DFT results

We ran TASK on Si in place of C close to the boundary between the SiO2 film and the 4H-SiC(11-20) substrate (in 4H-SiC, d = 3.7 Å from interface 2, site CN = 4 (Si)) (remark: one site in one model; includes a wider rearrangement of the stack; not converged with the cell's size; its depth differs with its charge; the same calculation in HSE06 missed its lab check) and found that its thermodynamic transition level ε(+4/+3) relative to the 4H-SiC valence band maximum is 0.58 eV, its thermodynamic transition level ε(+3/+2) relative to the 4H-SiC valence band maximum is 0.62 eV and its thermodynamic transition level ε(+2/0) relative to the 4H-SiC valence band maximum is 1.35 eV.